DFT results

rev-vdW-DF2 predicts that the reaction SiF* + H* → HF* + Si* on Mo/Si-terminated tetragonal MoSi2(110) (remark: a lower path, on which other bonds change too, may exist) has a F-Si distance in the transition state (breaking bond) of 2.05 Å, a F-H distance in the transition state (forming bond) of 1.26 Å, a magnitude of the transition state's imaginary frequency (rigid slab) of 1200 cm-1, a net Bader charge on the adsorbate in the transition state of -0.15 e and a zero-point correction to the forward barrier of -0.08 eV.
r²SCAN+rVV10 gives HfCl4 adsorbed on a full inhibitor layer of bis(dimethylamino)dimethylsilane (bound by SiMe2(NMe2)2 → SiC6H17N2* + ½ H2; 2.0 per nm²), less one molecule per cell, on bare Mo(110) (1.54 nm² cell) (remark: not checked against measurements) a molecular adsorption energy (negative if bound) of -2.98 eV.
harmonic transition-state theory on rev-vdW-DF2 predicts that CH₃OH* → CH₂OH* + H* on Ir(111) precovered with 3.9 F/nm² (1.03 nm² cell) (remark: this method missed its lab check on clean surfaces' barriers) has a log10 of the forward rate constant in s⁻¹ (200 °C) of 5.2, a log10 of the forward rate constant in s⁻¹ (300 °C) of 6.5, a log10 of the forward rate constant in s⁻¹ (400 °C) of 7.4 and a log10 of the backward rate constant in s⁻¹ (300 °C, per site at unit coverages) of 5.8.
HSE06 ΔSCF on r²SCAN geometries predicts that Ti on Si's site next to a vacancy of N in β-Si3N4 (space group P63/m) (charge -1, on the N site with 3 Si at 1.73 Å, atom: Si with 3 N at 1.78 to 1.81 Å, 1.6 Å from the defect) (remark: such values missed their lab check; the frozen core may make Si's shifts 10 to 20% too large) has a core-level Si 2p binding-energy shift (relative to the perfect crystal) of -1.63 eV.
RPBE//r²SCAN+rVV10 predicts that the reaction MoCl5 → MoCl4* + Cl* on bare Cu(111) (0.88 nm² cell) (remark: r2SCAN+rVV10 missed its lab check on barriers) has an activation barrier (from the adsorbed state) of 0.20 eV and a transition-state energy (relative to the separated reactants) of -0.62 eV.
PBEsol ΔSCF on r²SCAN+rVV10 geometries predicts that a C atom (bonded to 3 H and C; one of 2 alike) of intact adsorbed iPrOH on clean m-HfO₂(1̄11) (coverage 0.76 per nm²) (remark: not checked against measurements) has a core-level C 1s binding-energy shift (relative to C bonded to 3 H and C in gaseous iPrOH) of -0.25 eV.
r²SCAN-D4//ωB97X-D3(BJ) gives dissociative electron attachment to gas-phase Zn(allyl) yielding allyl⁻ and Zn (remark: not checked against measurements) a thermochemical threshold energy at 0 K of -0.23 eV.
PBEsol on r²SCAN geometries gives Co diffusion by exchange with a vacancy in trigonal diniobium nitride (Nb₂N) (space group P3̄1m) (on Nb's site, paired with a vacancy of Nb) (remark: not checked against measurements) a solute-vacancy binding energy (positive if they attract) of 0.50 eV.
LAK + Boltzmann transport with a constant mean free path gives hexagonal LuAuSi (space group P6̄m2) (r2SCAN structure) (remark: not checked against measurements) a transverse orbital magnetoresistance Δρ/ρ (averaged over three axes, with field times mean free path at 100 T nm) of 1.4 %, a transverse orbital magnetoresistance Δρ/ρ (averaged over three axes, with field times mean free path at 1000 T nm) of 77 %, a longitudinal orbital magnetoresistance Δρ/ρ (averaged over three axes, with field times mean free path at 100 T nm) of 0.17 % and a longitudinal orbital magnetoresistance Δρ/ρ (averaged over three axes, with field times mean free path at 1000 T nm) of 3.2 %.
r²SCAN+rVV10 predicts that an N atom (bonded to 2 C and Si) of intact adsorbed SiH(NMe2)3 on amorphous InGaZnO4 with 6.9 OH per nm² (coverage 0.86 per nm²) (remark: one small patch, and a learned potential made the glass; the surface is metastable, as it has a lower form; at best metastable, as a reacted form is lower) has a bond length N-C of 1.44 Å, a bond length N-Si of 1.78 Å and a height above the adsorbate-free surface's top heavy atom of 1.9 Å.
LAK on r²SCAN geometries predicts that an O atom (bonded to 3 Ga; 3.03 Å from the defect) at interstitial H (charge -1; as a hydroxyl; nearest metals Ga at 2.6 Å, Ga at 2.6 Å, Ga at 2.7 Å, Ga at 2.8 Å and Ga at 2.8 Å) in amorphous In-Ga oxide (In:Ga = 1:5) (remark: such values missed their lab check; a learned potential made the glass; metals trap two of the electrons, and in HSE06 such forms are almost never as stable as charge +1; includes a lasting rearrangement of the glass; the sign means little, as η is near 1) has a quadrupole coupling C_Q of ¹⁷O of -4.85 MHz.
ωB97X-D3(BJ) gives gaseous GaClBr (name: bromochlorogallium) a Ga-Cl distance of 2.153 Å, a Ga-Br distance of 2.298 Å and a Br-Ga-Cl angle of 118 degrees.
optB88-vdW//rev-vdW-DF2 gives adsorbed HCp on the (100) surface of CoSi terminated by both cobalt and silicon (remark: the same calculation in rev-vdW-DF2 missed its lab check on binding energies) a harmonic free energy of adsorption at 10 Pa (200 °C) of -0.05 eV, a harmonic free energy of adsorption at 10 Pa (300 °C) of 0.23 eV and a harmonic free energy of adsorption at 10 Pa (400 °C) of 0.52 eV.
PBEsol gives the band of the symmetric C-H stretch of CH2 bonded to two C (mixed with the symmetric C-H stretch of CH2 bonded to C and Si; one mode per cell) at the reacting site after the step Si-H* + Si(nPr)Cl3 → Si-Si(nPr)Cl2* + HCl on H-passivated Si(100)-2×1 surface made up of H–Si–Si–H dimers (1.2 nm² cell) (remark: the product may have lower forms) a harmonic wavenumber of 2916 cm-1.
PBEsol predicts that the band of the Si-O stretch of OH bonded to Si (mixed with the motion of the slab's own bonds; one mode per cell) at the reacting site after the step O-H* + InMe3 → O-InMe2* + CH4 on α-cristobalite SiO2(101) with 4.9 single silanols per nm² (1.6 nm² cell) (remark: not checked against measurements; the product may have lower forms; rough, from few k-points) has an infrared intensity (per cell, summed over both in-plane directions) of 270 km/mol.
r2SCAN gives an O atom (bonded to 3 Zn; 3.47 Å from the defect) at an O vacancy (charge 0; the missing O was bonded to 1 In and 3 Zn; nearest metals Zn at 1.7 Å, Zn at 1.8 Å, Zn at 2.1 Å, In at 2.2 Å and Zn at 2.9 Å) in amorphous ternary oxide containing indium and zinc in a mole ratio of 1 to 5 (remark: not checked against measurements; a learned potential made the glass; it may ionize in a larger cell; with the core hole its sign may differ) an initial-state O 1s binding-energy shift (relative to its element's mean in the defect-free film) of -0.57 eV and an initial-state O 1s binding-energy shift (relative to the same atom without the defect) of -0.09 eV.
ωB97X-D3(BJ) gives the transition state of the gas-phase protolysis Ga(C2H5)3 + N2H4 → Ga(NH2NH)(C2H5)2 + C2H6 (singlet path) a Ga-C distance (breaking bond) of 2.26 Å, a Ga-C Mayer bond order (breaking bond) of 0.51, a H-N distance (breaking bond) of 1.33 Å, a H-N Mayer bond order (breaking bond) of 0.40, a Ga-N distance (forming bond) of 2.01 Å and a Ga-N Mayer bond order (forming bond) of 0.66.
PBEsol predicts that Cu_5/ML-MoTe₂ (ML = monolayer) (unreacted with the surface) (remark: the same calculation in r2SCAN+rVV10 missed its lab check; the program warned about an electronic state) has an energy of the heaped or upright form less the flat-lying form of -0.01 eV.
ωB97X-D3(BJ) gives gaseous Mo(MeCp)(CO)(NO)⁺ (doublet, cation of: carbonyl(methylcyclopentadienyl)(nitrosyl)molybdenum) a shortest Mo-C distance (center to ligand) of 2.102 Å, a longest Mo-C distance (center to ligand) of 2.448 Å, a Mo-N distance of 1.794 Å, a C-Mo-MeCp angle of 117 degrees, a C-Mo-N angle of 90 degrees and a MeCp-Mo-N angle of 122 degrees.
scalar-relativistic MP2 predicts that an isolated Ni⁰–Rh⁰ atom pair (lowest electronic state found, head-on collision, by centre-of-mass energy) (remark: not checked against measurements) has a distance of closest approach (at 30 eV) of 1.253 Å, a distance of closest approach (at 100 eV) of 1.027 Å, a distance of closest approach (at 300 eV) of 0.812 Å, a distance of closest approach (at 1000 eV) of 0.605 Å and a distance of closest approach (at 3000 eV) of 0.4324 Å.
r²SCAN+rVV10 gives rutile TiO2 with 1 La for Ti and 1 F for O in 16 formula units (lowest arrangement found, stress-free, space group Cm, the ideal rutile cell's axes a ≤ b) (remark: this method missed its lab check; the rutile cell is partly reconstructed; the rutile cell can't hold a distortion that may lower it; the cell is polar, so this may be a frozen ferroelectric's response; undoped rutile TiO2 comes out much too soft) a soft-mode frequency along a of 55 cm-1, a soft-mode frequency along b of 55 cm-1, a soft-mode frequency along c of 62 cm-1, a soft-mode share of the ionic permittivity along a of 0.41, a soft-mode share of the ionic permittivity along b of 0.35 and a soft-mode share of the ionic permittivity along c of 0.32.
r²SCAN with a full core hole gives an O atom (neighbours Zn at 1.95 Å (which has 4 O), Zn at 1.96 Å (4 O), In at 2.16 Å (6 O), In at 2.51 Å (5 O)) in non-crystalline In–Ga–Zn oxide with [In]:[Ga]:[Zn] = 2:1:2 (defect-free, quenched sample 3, 1 eV broadening, energy scale calibrated to ZnO's measured peak) (remark: such values missed their lab check; a learned potential made the glass) an onset of the O K-edge absorption (where the cross-section reaches 0.25 Mb) of 531.38 eV, a centroid of the O K-edge absorption (over 528 to 548 eV) of 538.58 eV, a peak energy of the O K-edge absorption (1st of 4 peaks) of 533.3 eV, a peak energy of the O K-edge absorption (2nd of 4 peaks) of 536.8 eV, a peak energy of the O K-edge absorption (3rd of 4 peaks) of 540.0 eV and a peak energy of the O K-edge absorption (4th of 4 peaks) of 546.4 eV.
ωB97M-V//ωB97X-D3(BJ) gives gaseous SiEtCl (name: chloro(ethyl)silicon) an adiabatic electron affinity of 0.78 eV.
PBEsol ΔSCF on r²SCAN+rVV10 geometries gives a C atom (bonded to 2 H and 2 C; one of 2 alike) of gaseous di-sec-butylamine (HNsBu2) (isolated molecule) a core-level C 1s binding energy (from the vacuum level, calibrated to one measured line) of 290.27 eV and a core-level C 1s binding-energy shift (relative to C bonded to 4 H in gaseous CH4) of -0.57 eV.
RPBE on rescaled rev-vdW-DF2 geometries predicts that I in place of one Rh atom 1.8 Å below the Rh(100) surface (remark: the same calculation in rev-vdW-DF2 missed its lab check on pure metals; metastable, as the impurity lies over 1 eV lower away from the site) has a substitution energy (I taken from gaseous HI minus ½ H2, Rh returned to solid Rh) of 2.40 eV and a segregation energy (from the like site 3.7 Å deep, negative if this site is favored) of -0.36 eV.
r2SCAN gives an O atom (bonded to 3 In and 1 Ga; to 2 In, 1 Ga and 1 Zn without the defect; 2.79 Å from the defect) at an O vacancy holding two H (charge 0; as two H on metals; the missing O was bonded to 1 In, 1 Ga and 1 Zn; nearest metals Zn at 1.5 Å, Ga at 2.0 Å, In at 2.2 Å, Ga at 2.8 Å and Zn at 3.7 Å) in amorphous In-Ga-Zn oxide (In:Ga:Zn = 2:1:1) (remark: not checked against measurements; a learned potential made the glass; with the core hole its sign may differ) an initial-state O 1s binding-energy shift (relative to its element's mean in the defect-free film) of -0.01 eV and an initial-state O 1s binding-energy shift (relative to the same atom without the defect) of -0.30 eV.
rev-vdW-DF2 gives NbI4 adsorbed on Si-terminated NbSi2(10-12) (remark: the surface itself rearranges) a zero-point energy change on adsorption of 0.02 eV, a net Bader charge on the adsorbate of -0.65 e, a work function change on adsorption (one adsorbate per 1.53 nm²) of -0.23 eV and a highest harmonic wavenumber of the adsorbate of 217 cm-1.
r²SCAN-D4//rev-vdW-DF2 predicts that solid Ru(C18H24) (C18H24 has SMILES CC(C)C(c1ccc[cH-]1)C([c-]1cccc1)C(C)C) (molecular crystal, space group P21, 2 formula units per primitive cell) (remark: the same calculation in rev-vdW-DF2 missed its lab check on differences between like compounds) has a static sublimation energy (no vibrations) of 111.0 kJ/mol, a sublimation enthalpy at 298 K (estimated as the static energy minus 2RT) of 106.1 kJ/mol and a D4 dispersion part of the static sublimation energy of 72.3 kJ/mol.
rev-vdW-DF2 gives the reaction Ti(C6H6)* → Ti* + C6H6* on Al-terminated γ-TiAl(110) (remark: this method missed its lab check) an activation barrier from the adsorbed reactant of 2.39 eV.
r²SCAN+rVV10 gives the etch step (*Ge)(*GeH)(*Si)Si(OH) + H2O(g) + H2O(g) → (*Ge)(*GeH)Si(OH)2 + *SiH + H2O(g) (H2O breaking the Si-Si back bond, with a second H2O as the proton's relay) on dimer-reconstructed (100) face of Si₀.₅Ge₀.₅ with OH bound to each dimer's silicon atom and H to its germanium partner, alternating sides along the row (at the Si that starts bonded to O at 1.66, Si at 2.36, Ge at 2.40 and Ge at 2.47 Å, whose 2.36 Å bond breaks, 1.22 nm² cell) (remark: one random arrangement of the alloy) a Si-O distance at the transition state (a bond that the reaction forms) of 1.71 Å, a O-H distance at the transition state (a bond that the reaction forms) of 1.01 Å, a Si-H distance at the transition state (a bond that the reaction forms) of 1.89 Å, a O-H distance at the transition state (a bond that the reaction breaks, shorter of two) of 1.14 Å, a O-H distance at the transition state (a bond that the reaction breaks, longer of two) of 1.59 Å and a Si-Si distance at the transition state (a bond that the reaction breaks) of 3.38 Å.
HSE06 on r²SCAN geometries predicts that an In atom (bonded to 5 O at 2.09 to 2.26 Å) in amorphous In-Ga-Zn oxide (In:Ga:Zn = 10:1:1) (defect-free, quenched sample 2) (remark: such values missed their lab check, which had only other elements; a learned potential made the glass) has a quadrupole coupling C_Q of ¹¹⁵In of 352 MHz.
ωB97M-V on a saddle from the learned potential OrbMol-v2 gives the gas-phase silylation MoCl4 + Si2H6 → Mo(SiH3)Cl3 + SiH3Cl (remark: not checked against measurements; DFT didn't confirm this saddle) a transition-state electronic energy relative to the separated reactants (triplet path) of 97.6 kJ/mol.